[HSE06] zinc-blende SiGe [F-43m], Pt migration by the interstitial mechanism, an ordered alloy, path: the lowest for long-range travel, charge 0 (remark: not checked against measurements): lowest principal value of the saddle's elastic dipole less the ground state's orientation average (positive if it expands the crystal) = -5.1 eV, middle principal value of the saddle's elastic dipole less the ground state's orientation average (positive if it expands the crystal) = -4.2 eV, highest principal value of the saddle's elastic dipole less the ground state's orientation average (positive if it expands the crystal) = 2.9 eV
[binary-encounter-Bethe (BEB) theory on Hartree-Fock orbitals with an ωB97M-V threshold] gaseous TaCl4(OCH2CF3), name: tetrachloro(2,2,2-trifluoroethoxo)tantalum (remark: not checked against measurements; Hartree-Fock's electronic state may differ from DFT's): peak total electron-impact ionization cross section = 21.9 Å², electron energy at the peak of the ionization cross section = 86 eV
[r²SCAN] amorphous indium gallium zinc oxide with an atomic ratio of In:Ga:Zn = 5:1:6, O atom (bonded to 2 In and 1 Zn; 3.16 Å from the defect) at an O vacancy holding one H (charge -1; as H on metal; the missing O was bonded to 1 In, 1 Ga and 2 Zn; nearest metals Zn at 2.0 Å, In at 2.1 Å, Zn at 2.3 Å, Ga at 2.4 Å and Zn at 2.9 Å) (remark: not checked against measurements; a learned potential made the glass; it may ionize in a larger cell; metals trap two of the electrons, and in HSE06 such forms are almost never as stable as charge +1; without the cell's charged background, about 0.2 eV higher per unit of positive charge; with the core hole its sign may differ): initial-state O 1s binding-energy shift (relative to its element's mean in the defect-free film) = 0.10 eV, initial-state O 1s binding-energy shift (relative to the same atom without the defect) = 0.26 eV
[r²SCAN+rVV10] non-crystalline ZrSiO4, one He atom, most favorable site in one cell, center to nearest glass atom 2.71 Å before insertion, shortest contact after insertion 2.72 Å for He–O, no thermal motion (remark: a learned potential made the glass): harmonic wavenumber of the guest with the glass held still (highest mode) = 230 cm-1, harmonic wavenumber of the guest with the glass held still (2nd highest mode) = 230 cm-1, harmonic wavenumber of the guest with the glass held still (3rd highest mode) = 160 cm-1
[r²SCAN+rVV10] Bi_3/h-BN monolayer, lowest-energy structure lying parallel to the surface: shortest Bi-Bi distance within the cluster = 2.86 Å, shortest distance to a surface N atom = 3.55 Å, net Bader charge on the cluster = 0.06 e, net Hirshfeld spin moment on the cluster = 1.0 μB, adhesion energy against the free cluster frozen in this shape (positive if bound) = 0.51 eV
[RPBE-D3//r²SCAN+rVV10] SF6 adsorbed on Si(100)-(2×1), with one H on each dimer atom, coverage 0.85 per nm², intact (remark: not checked against measurements; at best metastable, as a reacted form is lower in r2SCAN+rVV10): adsorption energy (negative if bound) = -0.17 eV
[scalar-relativistic r²SCAN] Pd–Ba pair (neutral atoms, isolated), lowest-energy state found, μ > 0 for Ba(δ+) polarity: dipole moment (0.8 Å apart) = 0.82 D, dipole moment (0.9 Å apart) = -2.01 D, dipole moment (1 Å apart) = 2.01 D, dipole moment (1.1 Å apart) = 4.05 D, dipole moment (1.2 Å apart) = 5.12 D, dipole moment (1.3 Å apart) = 5.67 D
[HSE06 on r²SCAN+rVV10 geometries] Mg-doped antipolar orthorhombic Pbca HfO2 with 3.12% Mg on the cation sites and 1.56% charge-compensating O vacancies on the O sites, Hf31MgO63 SQS supercell, one configuration, matched to the polar phase's (111) plane at -3% biaxial strain, own lowest-energy orientation (remark: not checked against measurements): computed band gap (counting any defect levels) = 5.55 eV